C7H13ClOPdS (P-1); r²SCAN+rVV10; electrons per atom (filled shells, O 2p) 4.6; band centre from the valence band top (filled shells, O 2p) -3.27 eV; electrons per atom (filled shells, S 3p) 3.8; band centre from the valence band top (filled shells, S 3p) -3.61 eV; electrons per atom (filled shells, Cl 3p) 5.5; band centre from the valence band top (filled shells, Cl 3p) -2.93 eV
La2CoIrO6 (P21/c); r²SCAN+U; hole mass (at 27° from the normal to the bc plane) 5.3 m_e; hole mass (along b) 6.2 m_e; hole mass (at 27° from c) 12 m_e